Computed values

compound & space group & system & method & remark & result \\
\hline
tetragonal AlInP2 & P-4m2 & biaxially strained by -0.5% in the (001) plane & CHGNet 0.3.0+D3(BJ) (machine-learned potential) & - & strain energy per atom 0.110 meV/atom; mean in-plane stress (negative in compression) -0.155 GPa \\
orthorhombic O6PbSrTi2 & Pmm2 & uniaxial strain ∥ [010]: +3.6% & DFT (PBE) & - & strain energy per atom 5.788 meV/atom \\
SnSi3O8 & C2/m & -2% uniaxial strain along [010] & rigid-ion Morse (force field) & - & strain energy per atom 4.343 meV/atom; uniaxial stress (+ tensile, − compressive) -7.803 GPa \\
CdHgTe2 & P3m1 & +1% uniaxial strain along [11-20], other dimensions held & DFT (PBEsol) & - & strain energy per atom 0.619 meV/atom; uniaxial stress (+ tensile, − compressive) 0.582 GPa \\
monoclinic AlCuF8K4 & C2/m & biaxially strained by -2% in the (001) plane & PET-OMat-S (machine-learned potential) & - & strain energy per atom 3.319 meV/atom; mean in-plane stress (negative in compression) -1.657 GPa \\
cubic CsO6W2 & Fd-3m & biaxially strained by +1% in the (001) plane & PET-OMat-S (machine-learned potential) & - & strain energy per atom 2.288 meV/atom; mean in-plane stress (negative in compression) 2.229 GPa \\
LiTiV2O6 & Cm & -2.4% biaxial strain in the (100) plane, other dimensions held & PET-OMat-S (machine-learned potential) & - & strain energy per atom 9.109 meV/atom; mean in-plane stress (negative in compression) -5.819 GPa \\
tetragonal GeO8SiZr2 & I-4 & biaxially strained by +3% in the (110) plane & PET-OMat-S (machine-learned potential) & - & strain energy per atom 19.31 meV/atom; mean in-plane stress (negative in compression) 9.404 GPa \\
tetragonal BaMn2Sb2 & I4/mmm & uniaxial strain ∥ [110]: -1.2% & MACE-MPA-0 (machine-learned potential) & not the ground state & strain energy per atom 0.501 meV/atom; uniaxial stress (+ tensile, − compressive) -0.513 GPa \\
trigonal C4Si2Ta3Ti3 & P3m1 & biaxially strained by +0.8% in the (0001) plane & PET-OMat-S (machine-learned potential) & - & strain energy per atom 1.715 meV/atom; mean in-plane stress (negative in compression) 2.698 GPa \\
tetragonal Ga2Zr3 & P4/mbm & biaxially strained by +1.5% in the (001) plane & PET-OMAD-S (machine-learned potential) & - & strain energy per atom 4.136 meV/atom; mean in-plane stress (negative in compression) 1.946 GPa \\
rhombohedral MgO2Zn & R-3m & uniaxial strain ∥ [0001]: -1% & DFT (PBEsol) & - & strain energy per atom 0.859 meV/atom; uniaxial stress (+ tensile, − compressive) -2.714 GPa \\
rhombohedral Co2Fe2Ni & R3m & biaxially strained by -1.5% in the (0001) plane & MEAM (force field) & - & strain energy per atom 5.885 meV/atom; mean in-plane stress (negative in compression) -5.724 GPa \\
cubic Au2EuSn & Fm-3m & biaxially strained by -1.2% in the (110) plane & MACE-MPA-0 (machine-learned potential) & - & strain energy per atom 1.616 meV/atom; mean in-plane stress (negative in compression) -0.979 GPa \\
monoclinic Co5Pd3 & C2/m & uniaxial strain ∥ [010]: -4.5% & DFT (PBEsol) & doubtful & strain energy per atom 26.33 meV/atom \\
orthorhombic Br3Cl3Cs2Tl2 & Fmm2 & uniaxial strain ∥ [010]: -0.8% & DFT (PBEsol) & - & strain energy per atom 0.291 meV/atom; uniaxial stress (+ tensile, − compressive) -0.287 GPa \\
rhombohedral BiIn2SbTe6 & R3m & biaxially strained by +2% in the (001) plane & PBE+D3(BJ) & - & strain energy per atom 4.308 meV/atom; mean in-plane stress (negative in compression) 1.076 GPa \\
Hf3CN2 & C2/m & -2% biaxial strain in the (001) plane & PET-MAD-S 1.6 (machine-learned potential) & - & strain energy per atom 16.76 meV/atom; mean in-plane stress (negative in compression) -11.77 GPa \\
baddeleyite (zirconia) & - & biaxially strained by -1% in the (010) plane & PET-OMat-S (machine-learned potential) & - & strain energy per atom 1.737 meV/atom; mean in-plane stress (negative in compression) -2.064 GPa \\
hexagonal MoSeTe & P-6m2 & -4.5% biaxial strain in (0001), no Poisson relaxation & rVV10 & - & strain energy per atom 57.13 meV/atom; mean in-plane stress (negative in compression) -9.481 GPa \\
cubic InF3 (indium fluoride) & Pm-3m & biaxially strained by -2.4% in the (001) plane & DFT-LDA & - & strain energy per atom 18.88 meV/atom; mean in-plane stress (negative in compression) -7.685 GPa \\
Zr2FeB2 & P4/mbm & +3.6% shear strain between [001] and [100] & MACE-MPA-0 (machine-learned potential) & - & strain energy per atom 5.764 meV/atom; shear stress σ_s 4.095 GPa \\
rhombohedral Co9MoTa2 & R-3m & uniaxial strain ∥ [0001]: -1.6% & PET-OMat-S (machine-learned potential) & - & strain energy per atom 3.492 meV/atom; uniaxial stress (+ tensile, − compressive) -5.974 GPa \\
α-quartz silica & - & uniaxial strain ∥ [0001]: -2% & DFT (PBE) & - & strain energy per atom 1.723 meV/atom; uniaxial stress (+ tensile, − compressive) -2.125 GPa \\
orthorhombic S3SeSn2 & Pmc2_1 & uniaxial strain ∥ [010]: -2% & SevenNet-0+D3(BJ) (machine-learned potential) & - & strain energy per atom 2.448 meV/atom; uniaxial stress (+ tensile, − compressive) -1.638 GPa \\
wurtzite beryllium telluride & P6_3mc & biaxially strained by -0.75% in the (0001) plane & GFN1-xTB (tight binding) & - & strain energy per atom 1.623 meV/atom; mean in-plane stress (negative in compression) -1.654 GPa \\
AgInAsCl & I212121 & +2% biaxial strain in the (001) plane & optB88-vdW & - & strain energy per atom 2.391 meV/atom; mean in-plane stress (negative in compression) 0.682 GPa \\
tetragonal LiInO2 (lithium indium oxide) & I4_1/amd & +3.6% biaxial strain in (100), no Poisson relaxation & PET-OMat-S (machine-learned potential) & - & strain energy per atom 16.96 meV/atom; mean in-plane stress (negative in compression) 6.138 GPa \\
rhombohedral Al4As3Sb & R3m & biaxially strained by -2% in the (0001) plane & PET-OMAD-S (machine-learned potential) & - & strain energy per atom 8.019 meV/atom; mean in-plane stress (negative in compression) -2.709 GPa \\
rhombohedral BiIn2Sb & R3m & biaxially strained by +0.8% in the (0001) plane & DFT (PBEsol) & - & strain energy per atom 1.040 meV/atom; mean in-plane stress (negative in compression) 0.568 GPa \\
Cd4SeTe3 & R3m & +2% biaxial strain in the (10-10) plane & PET-OMat-S (machine-learned potential) & - & strain energy per atom 4.913 meV/atom; mean in-plane stress (negative in compression) 1.131 GPa \\
tetragonal CuNaO & I4/mmm & biaxially strained by -1.2% in the (001) plane & DFT (PBE) & - & strain energy per atom 2.184 meV/atom \\